Compound & Space group & Method & Average volume per atom [Å³ per atom] \\
\hline
Ca₂AuZn₅ & #63 & r²SCAN & 19.6 \\